reactant complex of the gas-phase protolysis YCp3 + CH3OH → Y(CH3O)Cp2 + CpH, multiplicity: singlet / ωB97X-D3(BJ) / Y-C distance (bond that the reaction breaks): 2.67 Å / Y-C Mayer bond order (bond that the reaction breaks): 1.38 / H-O distance (bond that the reaction breaks): 0.96 Å / H-O Mayer bond order (bond that the reaction breaks): 0.93 / Y-O distance (bond that the reaction forms): 2.44 Å / Y-O Mayer bond order (bond that the reaction forms): 0.23